formula; symmetry; system; theory; remark; result
ferrielectric CuInP₂S₆; -; negative charge carriers (e⁻); r2SCAN+SOC; -; "900 K Seebeck coefficient when doped to 1e+18 carriers per cubic centimeter -539 uV/K; 900 K Seebeck coefficient when doped to 1e+19 carriers per cubic centimeter -344 uV/K; 900 K Seebeck coefficient when doped to 1e+20 carriers per cubic centimeter -171 uV/K; 900 K Seebeck coefficient when doped to 1e+21 carriers per cubic centimeter -73 uV/K"
Ba3P3N7; P2/c; electrons; r2SCAN+SOC; -; "900 K Seebeck coefficient when doped to 1e+18 carriers per cubic centimeter -750 uV/K; 900 K Seebeck coefficient when doped to 1e+19 carriers per cubic centimeter -551 uV/K; 900 K Seebeck coefficient when doped to 1e+20 carriers per cubic centimeter -353 uV/K; 900 K Seebeck coefficient when doped to 1e+21 carriers per cubic centimeter -153 uV/K"
cubic NiP₂; Pa3̄; negative charge carriers (e⁻); HSE06+SOC; -; "900 K Seebeck coefficient when doped to 1e+18 carriers per cubic centimeter 110 uV/K; 900 K Seebeck coefficient when doped to 1e+19 carriers per cubic centimeter 108 uV/K; 900 K Seebeck coefficient when doped to 1e+20 carriers per cubic centimeter 74 uV/K; 900 K Seebeck coefficient when doped to 1e+21 carriers per cubic centimeter -100 uV/K"
Sr5(PO4)3F; P63/m; electrons; r2SCAN+SOC; -; "900 K Seebeck coefficient when doped to 1e+18 carriers per cubic centimeter -544 uV/K; 900 K Seebeck coefficient when doped to 1e+19 carriers per cubic centimeter -348 uV/K; 900 K Seebeck coefficient when doped to 1e+20 carriers per cubic centimeter -165 uV/K"
PtP₂O₆F₂; P3̄; negative charge carriers (e⁻); HSE06+SOC; The electrons are so heavy that they may hop rather than move in bands, which the calculation assumes; "900 K Seebeck coefficient when doped to 1e+18 carriers per cubic centimeter -889 uV/K; 900 K Seebeck coefficient when doped to 1e+19 carriers per cubic centimeter -691 uV/K; 900 K Seebeck coefficient when doped to 1e+20 carriers per cubic centimeter -492 uV/K; 900 K Seebeck coefficient when doped to 1e+21 carriers per cubic centimeter -292 uV/K"
gamma-Ca₂SiO₄; Pnma; negative charge carriers (e⁻); r2SCAN+SOC; -; "900 K Seebeck coefficient when doped to 1e+18 carriers per cubic centimeter -570 uV/K; 900 K Seebeck coefficient when doped to 1e+19 carriers per cubic centimeter -373 uV/K; 900 K Seebeck coefficient when doped to 1e+20 carriers per cubic centimeter -187 uV/K"
BaAu₂SnSe₃S; P1; negative charge carriers (e⁻); HSE06+SOC; -; "900 K Seebeck coefficient when doped to 1e+18 carriers per cubic centimeter -624 uV/K; 900 K Seebeck coefficient when doped to 1e+19 carriers per cubic centimeter -428 uV/K; 900 K Seebeck coefficient when doped to 1e+20 carriers per cubic centimeter -247 uV/K; 900 K Seebeck coefficient when doped to 1e+21 carriers per cubic centimeter -104 uV/K"
Sr2H3I; P-3m1; holes; HSE06+SOC; -; "900 K Seebeck coefficient when doped to 1e+18 carriers per cubic centimeter 575 uV/K; 900 K Seebeck coefficient when doped to 1e+19 carriers per cubic centimeter 377 uV/K; 900 K Seebeck coefficient when doped to 1e+20 carriers per cubic centimeter 185 uV/K"